Simulation summary

Q: What does DFT-r2SCAN give for CaMgAl (Imma)?
A: The energy of formation is -0.21 eV per atom.

Q: What does DFT-r2SCAN give for KLiTiF₆ (P312)?
A: The energy of formation is -3.51 eV per atom.

Q: What does optB86b-vdW give for MoPd4 (R-3m)?
A: The energy of formation is -0.05 eV per atom.

Task: estimate the DFT-r2SCAN result for Dion–Jacobson RbCa₂Nb₃O₁₀.
Answer: energy of formation -3.01 eV per atom